First-principles data

O8 V1 W3 (Cm) by PET-OMat-S (machine-learned potential) (remark: doubtful: it relaxed to a cell whose proportions differ from the given one's by over 8%) -> volume 14.1 Å³ per atom
L11 NiCu (R-3m) by MEAM (force field) -> volume 11.3 Å³ per atom
Br3 Cl1 Li4 (Pm-3m) by PBEsol -> volume 19.0 Å³ per atom
HfZr5N8 (I-4) by PBEsol -> volume 15.5 Å³ per atom
CdZn3S2O2 (Amm2) by PBEsol -> volume 17.0 Å³ per atom
Ba1 O6 Sr1 Ti1 Zr1 (F-43m) by PBEsol+U -> volume 13.2 Å³ per atom
Al1 As5 Ga1 In4 P1 (Cm) by PBEsol -> volume 25.8 Å³ per atom
InGaSc2O6 (Cm) by MACE-MPA-0 (machine-learned potential) -> volume 12.5 Å³ per atom
gamma-TiAl (P4/mmm) by PBE -> volume 16.2 Å³ per atom
Ge1 O7 Sc1 Si1 Y1 (P1) by PBEsol -> volume 12.6 Å³ per atom
L12 Au3Ag by EAM (force field) -> volume 16.8 Å³ per atom
zinc-blende GeC (F-43m) by RPBE -> volume 12.7 Å³ per atom